compound	symmetry	system	functional	remark	result
wurtzite GaN	P63mc, No. 186	yttrium substituting for gallium, neutral defects, 1 × 10²⁰ cm⁻³, 300 K, RTA	HSE06 (partly with r²SCAN force constants) + T-matrix and Boltzmann transport	the same calculation in r2SCAN missed its lab check; from a small supercell, whose images affect the defect strongly	phonon frequency (below which 50% of the heat is carried) 2.3 THz; phonon mean free path (below which 50% of the heat is carried) 370 nm
V_O with added S near the a-Al2O3/a-InGaZnO4 interface	-	in the amorphous InGaZnO4, 0.2 Å away from interface 1	r2SCAN	one site in one model; the glass itself may hold the carrier; the same calculation in HSE06 missed its lab check	transition level above valence band of amorphous InGaZnO4 (+2/0) 1.29 eV